In₂O₆Zn₃ (space group P1)
functional: r2SCAN
V/N: 12.6 Å³ per atom

Mn₃P (space group I4̄), (101) face
functional: r2SCAN
surface formation energy: 1.51 J/m²

Cr₃RbS₅ (space group C2/m)
functional: r2SCAN
bulk elastic modulus: 59 GPa

Li₂Mo₃S₄ (space group P1)
functional: r²SCAN+rVV10
magnetization M: 0.00 μB per atom